Sc2RuMg2 intermetallic (No. 139)
functional: r²SCAN
ΔEf: -0.36 eV atom⁻¹

GaSeF (No. 12)
functional: SG4
remark: doubtful: it includes the strain energy of another functional's geometry
ΔEf: -1.36 eV atom⁻¹